Calculated properties

Compound, Symmetry, Case, Theory, N(E) within ~0.4 eV of EF [states/eV per atom]
HfTa5C6, P-3m1, "Sc substituting for Hf, 1 in 4", HSE12s, 0.250
RhY3Zn2, P4/mmm, "neutral Zn on the Y site (ZnY) (14-fold site), 24-atom cell", SCAN, 0.623
Hf2In3Ti4, C2/m, "neutral In on the Ti site (InTi) (next to 2 Hf, 4 In and 6 Ti), 27-atom cell", HISS, 0.451
SeTa2, P4/nmm, -, r2SCAN, 0.550